Computed values

Ga3AlP4 (P3m1) (fixed Ga3AlAs4 cell) was studied in hybrid DFT (HSE06), where its calculated band gap equals 1.87 eV.
Within GFN1-xTB (tight binding), TiSi3C4 (Amm2) is found to have a mean electron effective mass of 2.41 m_e.
Within PBEsol+D3(BJ), In2Ga2N3Sb (Amm2) (remark: doubtful) is found to have a density of states within about 0.2 eV of the Fermi level of 0.159 states/eV per atom.
In2Ga3PAs4 (R3m) was studied in DFT (r2SCAN), where its lattice constant a equals 4.103 Å, its lattice constant c equals 50.38 Å, its density equals 5.219 g/cm³ and its mean distance to the nearest neighbour equals 2.461 Å.
Sr2Ag3AuAl6 (P-6m2) was studied in MS-PBEl, where its density of states within about 0.4 eV of the Fermi level equals 0.296 states/eV per atom and its energy of mixing from SrAg2Al3 and SrAu2Al3 in the P6/mmm structure equals -0.837 meV/atom.
PtAu3 (C2/m) (+2.4% biaxial strain in the (001) plane, other dimensions held) was studied in DFT (PBEsol), where its mean Fermi velocity equals 7.382 10⁵ m/s, its energy relative to the unstrained cell equals 22.42 meV/atom and its mean in-plane stress, positive in tension equals 8.524 GPa.
MgLaSn (I4/mmm) was studied in HISS (remark: doubtful: the average over energy may be far from the value at the Fermi level itself, and can even change the other way), where its density of states within about 0.2 eV of the Fermi level equals 0.400 states/eV per atom.
CoPtSi4 (P4/mmm) was studied in AM05, where its volume equals 14.0 Å³/atom.